Simulation summary

SrFe2O4 in #162 / r²SCAN / energy of formation: -2.14 eV per atom
Sr4FeO5 in Pmmm / r2SCAN+rVV10 / energy of formation: -2.73 eV per atom
MnCoB4 in #31 / r2SCAN+rVV10 / energy of formation: -0.19 eV per atom
ThCuGa in I41md / r²SCAN / energy of formation: -0.43 eV per atom
AgCdF5 in #15, ISPIN = 1 / r²SCAN / energy of formation: -1.69 eV per atom
Ca2Au3Ga3Ge2 in #115 / r²SCAN / energy of formation: -0.49 eV per atom
Li2PdCr2O8 in P-1 / r²SCAN / energy of formation: -1.76 eV per atom
RbLi2NiF6 in P-1 / r2SCAN+U / energy of formation: -2.63 eV per atom
OsSi2P4 in #31 / r²SCAN / energy of formation: -0.29 eV per atom
KPbIO6 in #149 / r²SCAN / energy of formation: -0.85 eV per atom
NbBr2Cl2 in #2 / r2SCAN+D4 / energy of formation: -1.29 eV per atom
LiYGe in #189 / r²SCAN / energy of formation: -0.82 eV per atom
MnIrGa in #194 / r²SCAN / energy of formation: -0.45 eV per atom
Hg2MoO4 in #13 / r2SCAN+rVV10 / energy of formation: -1.35 eV per atom
Sc2MgIr in #225 / r²SCAN / energy of formation: -0.60 eV per atom
Cs3FeO5 in #140 / r2SCAN+U / energy of formation: -1.28 eV per atom
Sb2O5 in #43 / r²SCAN / energy of formation: -1.34 eV per atom [measured: Sb2O5 (C2/c): formation enthalpy = -232 kcal/mol (298 K)]
PdCl2 in #10 / HSE06+D3 / energy of formation: -0.62 eV per atom [measured: PdCl2 (phase not stated): formation enthalpy = -45.4 kcal/mol (298 K)]
Na2PtHg in #225 / r²SCAN / energy of formation: -0.13 eV per atom
RbCaF3 in Pm-3m / r2SCAN0 / energy of formation: -3.78 eV per atom
NaLaOsN4 in #4 / r²SCAN / energy of formation: -0.50 eV per atom
Cs2ReO2F4 in #12 / r²SCAN / energy of formation: -2.53 eV per atom
Rb2BaBr4 in #122 / PBE / energy of formation: -1.96 eV per atom
CsSrBr3 in P4/mbm / optB86b-vdW / energy of formation: -2.08 eV per atom